Simulation summary

Within r²SCAN+U, Cu₂AsO₄ (space group I4₁/amd, tetragonal) is found to have a calculated bandgap of 0.0 eV. NpZn₂TlBr₈ (space group R3̄, rhombohedral) was studied in HSE06, where its calculated bandgap equals 3.8 eV. Within r²SCAN+rVV10, TcRb₂Br₅Cl (space group I4mm, tetragonal) is found to have a calculated bandgap of 1.8 eV. Within HSE06, Ti₂KF₇ (space group P2/m, monoclinic) is found to have a calculated bandgap of 3.1 eV. Cs3MnF5 (space group I4/mcm) was studied in HSE06, where its calculated bandgap equals 5.3 eV. Zn₂Ca₂As₃ (space group C2/m, monoclinic) was studied in HSE06, where its calculated bandgap equals 0.8 eV. Pb₃La₄ (space group I4̄3d, cubic) was studied in HSE06, where its calculated bandgap equals 0.0 eV. K₈B₃O₈ (space group C2/m, monoclinic) was studied in r2SCAN, where its calculated bandgap equals 0.0 eV. Within HSE06, V₃TeI₄Br₃ (space group P1, triclinic) is found to have a calculated bandgap of 1.5 eV. Co₃AgBa₂F₁₂ (space group C2/m, monoclinic) was studied in HSE06, where its calculated bandgap equals 2.1 eV. MoUSr₂O₆ (space group P2₁/c, monoclinic) was studied in r²SCAN+U, where its calculated bandgap equals 2.2 eV. Within HSE06, Cu₄Y₄K₂Se₉ (space group C2/m, monoclinic) is found to have a calculated bandgap of 1.6 eV. Zr4IrN2 (space group Cmcm) was studied in r2SCAN, where its calculated bandgap equals 0.0 eV. PtPdIrRh (space group R3m, rhombohedral) was studied in HSE06, where its calculated bandgap equals 0.0 eV. Within HSE06, VCrMg₁₄O₁₆ (space group P4/mmm, tetragonal) is found to have a calculated bandgap of 2.9 eV. Tl2CuGeCl6 (space group Fm-3m) was studied in r2SCAN, where its calculated bandgap equals 0.0 eV.